First-principles data

CoNiInSb (P21) by WC → electronic DOS in a window of about ±0.2 eV centered on the Fermi energy 0.623 states/eV per atom